Simulation summary

| Crystal | Space group | System | Method | Remark | Valence band maximum below the vacuum level [eV] |
|---|---|---|---|---|---|
| MgO₄SnZn₂ | Cm, monoclinic | (010) slab, 6.7 Å film | r2SCAN | - | 4.83 |
| Cd₃MgS₆Zn₂ | P31m, trigonal | (101̄0) slab, 6.0 Å film | r2SCAN | - | 6.50 |
| ReS₆TaW | Cm, monoclinic | nanosheet, 3 layers | optB88-vdW | doubtful | 5.31 |
| barium metatitanate (BaTiO₃) | P2₁/m, monoclinic | (001) slab, 18.9 Å film | vdW-DF2 | - | 5.59 |